DFT (PBE) predicts that substitutional Al on the Si site in orthorhombic platinum silicide (1 in 16) has a ΔE_sub of -0.94 eV.